First-principles data

With r2SCAN, we obtain for Zr2GeSiO8 (Pm) a mean electron mass of 0.56 m_e. Calculations on K4BrClI2 (Cm) (1 + 1 superlattice) with RPBE+D3(BJ) yield a mean electron mass of 0.37 m_e. Calculations on layered hexagonal aluminum nitride with PBEsol yield a mean electron mass of 0.31 m_e. Calculations on wurtzite aluminum arsenide with PBE+D3(BJ) yield a mean electron mass of 0.31 m_e. Measurements on AlAs (F-43m) find an electron mass of 0.71 m_e (density-of-states, X minimum).